| Formula | Space group | Theory | Remark | Surface energy [J/m²] |
|---|---|---|---|---|
| CsCuGd2Te4 (40-1) | C2/m | r2SCAN meta-GGA | may be polar | 0.38 |